At the PBEsol level, Mn2CuCoSn2 in P-6m2 (remark: doubtful: it includes the strain energy of another functional's geometry) shows an E_form of 0.1 eV/atom.
At the PBEsol level, LiCuF2 in P63/mmc shows an E_form of -1.9 eV/atom.
According to PBEsol, MgZnO2 in P-4m2 (remark: doubtful: it includes the strain energy of another functional's geometry) has an E_form of -2.0 eV/atom.